ordered Na0.5Li0.5Ag2Cl3 in Cmmm, orthorhombic by LDA (VWN) => electron band mass 0.29 mₑ
As4In7P2Sb in R3m, rhombohedral, neutral In vacancy (V(In)) (site 1 of 7), 42-atom cell, from the pure elements by SevenNet-l3i5 (machine-learned potential) => E_f 2.7 eV
AcCl4Cs in Fd-3m, cubic by HSE06 => density 3.983 g/cm³, mean distance to the closest neighbouring atom 3.077 Å, lattice parameter a 14.96 Å, mean Cs–neighbor distance (8 nearest neighbors) 3.452 Å
N7Nb4TaV2 in P-6m2, hexagonal by PBEsol => bulk modulus 341 GPa
CoPTe in Pbca, orthorhombic by r2SCAN => bulk modulus 120 GPa
HfSbTe in Immm, orthorhombic, (100)-oriented surface, 9.6 Å film by HSE06 => E_vac − EF 4.4 eV
As3BaCu3Sr2 in R32, rhombohedral by MS2 (remark: doubtful: it includes the strain energy of another functional's geometry) => formation energy referenced to the P-6m2 phases of SrCuAs and BaCuAs 8.020 meV atom⁻¹
silver tetracyanoborate (AgBC4N4) in P-43m, cubic, Sb on the B site (Sb(B)), 1 in 4 by HSE06 => substitutional energy 4.0 eV
BaP2Zr in C2/m, monoclinic by PET-OMat-S (machine-learned potential) => bulk modulus 72 GPa
EuSn2Zn2 in P4/nmm, tetragonal, neutral Sn vacancy (V(Sn)) (5-fold site), 30-atom cell by PBEsol => mean outward displacement of first-shell atoms from the defect site -0.755 Å, maximum change in position of a host atom 1.946 Å
In4Pd in P4/nbm, tetragonal, (001)-oriented surface, 17.4 Å film by LDA => density of states within about 0.2 eV of the Fermi energy 0.465 states/eV per atom
Li8N2Te in I41md, tetragonal, P on the N site (P(N)), 1 in 8 by HSE06 => computed widest DOS gap near the Fermi level EF 3.009 eV, computed HOMO-LUMO energy gap ΔEHL 3.009 eV
Zr2Rh2Au in P4/mbm, Mo substituting for Zr, 1 in 12 by r2SCAN => lattice parameter a 7.397 Å, lattice constant c 3.242 Å, mean dopant-site bond length (CN = 6) 2.607 Å, ΔV_atom/V_atom -1.057 %
BaMnN3, (100) film, about 8 Å thick (on the ordered crystal's own axes) by PBEsol => density of states within about 0.2 eV of the Fermi energy 0.437 states/eV per atom
ClF6K in R-3, rhombohedral, (11-20)-oriented surface, 3.7 Å film by r2SCAN => E_vac − E_VBM 8.4 eV
ordered Zn0.5Cd0.5SnO3 in R32, rhombohedral by DD-r2SCANH => median optical transition energy 10.98 eV
BaSr4Ca in P4/mmm, (101) surface, 13.3 Å film by PBEsol => E_vac − EF 2.5 eV
Mo3NZn2 in P4132, cubic, (001)-oriented surface, 5.0 Å film by r2SCAN+D3(BJ) => surface energy σ 2.9 J m-2
Hf8Sn in I4/mmm, tetragonal, (100)-oriented surface, 18.9 Å film by r2SCAN => E_vac − EF 3.5 eV
CrNi4 in I4/m, tetragonal, (001)-oriented surface, 6.9 Å film by MEAM (force field) => surface energy σ 1.9 J m-2
Ag2CuS4Si in I-4, tetragonal by PBEsol => lattice parameter a 5.496 Å, lattice constant c 10.32 Å
Al5As5InSb in Cm, monoclinic, neutral In self-interstitial (In(i)), 36-atom cell by HSE06 => computed widest DOS gap near the Fermi level EF 1.202 eV, computed HOMO-LUMO energy gap ΔEHL 0.000 eV
Zr2AuAg in I4/mmm, (100) surface, 10.6 Å film by optB88-vdW (remark: doubtful: it includes the strain energy of another functional's geometry) => surface energy σ 1.6 J m-2
titanium monosulfide (TiS) in P-6m2, hexagonal, C on the S site (C(S)), 1 in 27 by r2SCAN => density of states within about 0.4 eV of the Fermi energy 0.401 states/eV per atom
PdBiSe in P213, neutral Pd-on-Se antisite, 24-atom cell by HISS => density of states within about 0.4 eV of the Fermi energy 0.308 states/eV per atom
Ge4HfPd6 in P-6m2, hexagonal by PET-OMat-S (machine-learned potential) => formation energy from the elements -0.5 eV/atom
HgSSn in P21/m, monoclinic, (010)-oriented surface, 9.9 Å film by rMS-RPBEl (remark: doubtful: it includes the strain energy of another functional's geometry) => surface energy σ 0.2 J m-2
ScPd2In2 in P-3m1, (0001) surface, 5.5 Å film by r2SCAN => E_vac − EF 4.3 eV
SnGeSi2O8 in P2, neutral Si vacancy (site 1 of 2), 24-atom cell by HSE06 => computed widest DOS gap near the Fermi level EF 2.437 eV, computed HOMO-LUMO energy gap ΔEHL 1.692 eV, total spin magnetic moment of the cell 4 μB, maximum atom-resolved spin moment 0.762 μB
Cu6MgSi2 in P4/mmm, tetragonal, neutral Si vacancy (V(Si)), 36-atom cell by r2SCAN => mean outward displacement of first-shell atoms from the defect site -0.140 Å, maximum change in position of a host atom 0.304 Å
Bi2F12Mg in P-1, triclinic, O on the F site (O(F)) (site 4 of 6), 1 in 24 by rVV10 => substitutional energy 3.3 eV
N6ScTi5 in C2/m, monoclinic, neutral N vacancy (V(N)) (site 1 of 2), 36-atom cell by LDA => density of states within about 0.4 eV of the Fermi energy 0.398 states/eV per atom